Computed values

formula  space group  case  theory  remark  quadrupole coupling eQVzz/h of ⁹¹Zr [MHz]  field-gradient asymmetry η
monoclinic O2Zr  P21/c  complex formed by a substitutional Ca impurity at the Zr site and a substitutional Cl impurity at the O site (Ca_Zr–Cl_O), charge -2, spin 1/2, on the O site with 3 Zr at a mean 2.09 Å, about C1 symmetry, nucleus: Zr with 7 O at 2.06 to 2.29 Å, 5.56 Å from the atom with the most spin  hybrid DFT (HSE06)  not checked against measurements  -25.7  0.44